Calculated properties

The (110) surface of Hf3SiN (Cmcm) (12.9 Å film) was studied in HSE06, where its density of states within about 0.2 eV of the Fermi energy equals 0.406 states/eV per atom.

The (100) surface of SrMgPd (Pnma) (15.0 Å film) was studied in PBEsol (remark: doubtful), where its density of states within about 0.2 eV of the Fermi energy equals 0.491 states/eV per atom.

The (100) surface of ScAu8Ag2 (C2/m) (14.3 Å film) was studied in r2SCAN, where its density of states within about 0.2 eV of the Fermi energy equals 0.280 states/eV per atom.

Within BEEF-vdW, a CoCuInBi(010) slab (Pmc2₁, orthorhombic) (film thickness 11.0 Å) is found to have a density of states within about 0.2 eV of the Fermi energy of 0.752 states/eV per atom.